- aqueous conversion of [Hf(NH2O)(OH)(H2O)5]²⁺ (distorted dodecahedral, singlet, ligand bound by 1 O on N and 1 amine N) to [Hf(NH2OH)(OH)2(H2O)4]²⁺ (pentagonal bipyramidal, singlet, ligand bound by 1 O on N, protonated at amine N), balanced by liquid water; ligand, in any protonation state: hydroxylamine: r2SCAN-D4/SMD//B3LYP-D4 with no outer waters (remark: not checked against measurements) Gibbs energy change under standard-state conditions at 25 °C -9.2 kJ mol⁻¹
- aqueous conversion of [In(CH4N2O)(H2O)5]³⁺ (octahedral, singlet, ligand bound by 1 carbonyl O) to [In(CH4N2O)(H2O)6]³⁺ (pentagonal bipyramidal, singlet, ligand bound by 1 carbonyl O), balanced by liquid water; ligand, in any protonation state: urea: PBE0-D3(BJ)/SMD//B3LYP-D4 with no outer waters (remark: not checked against measurements) Gibbs energy change under standard-state conditions at 25 °C 22.0 kJ mol⁻¹
- aqueous conversion of [VO2(H3PO4)(H2O)3]⁺ (distorted octahedral, singlet, ligand bound by 1 phosphoryl O, protonated at phosphoryl O ×3) to [VO2(H3PO4)(H2O)2]⁺ (trigonal bipyramidal, singlet, ligand bound by 1 phosphoryl O, protonated at phosphoryl O ×3), balanced by liquid water; ligand, in any protonation state: phosphate: LC-ωPBE-D3(BJ)/SMD//B3LYP-D4 with no outer waters (remark: not checked against measurements) Gibbs energy change under standard-state conditions at 25 °C -0.8 kJ mol⁻¹
- the aqueous conversion of [B(C6H5O2)(OH)2] (trigonal planar, singlet, ligand bound by 1 phenolic O, protonated at phenolic O) to [B(C6H4O2)(OH)] (trigonal planar, singlet, ligand bound by 2 phenolic O), balanced by liquid water; ligand, in any protonation state: catecholate: r2SCAN-D4/SMD//B3LYP-D4 with no outer waters (remark: not checked against measurements) Gibbs energy change under standard-state conditions at 25 °C -0.1 kJ mol⁻¹